Sn<sub>2</sub>BiSbSeS<sub>4</sub> (Cm, monoclinic)
functional: r2SCAN-L
remark: doubtful: it includes the strain energy of another functional's geometry
ΔE<sub>mix</sub> vs. Cm Sn<sub>2</sub>BiSbSe<sub>5</sub> and Cm Sn<sub>2</sub>BiSbS<sub>5</sub>: -2.313 meV per atom

Sn<sub>2</sub>BiSbSe<sub>4</sub>S (Cm, monoclinic)
functional: PBEsol
remark: doubtful: the cell and its end members may not have kept one structure
ΔE<sub>mix</sub> vs. Cm Sn<sub>2</sub>BiSbSe<sub>5</sub> and Cm Sn<sub>2</sub>BiSbS<sub>5</sub>: 9.720 meV per atom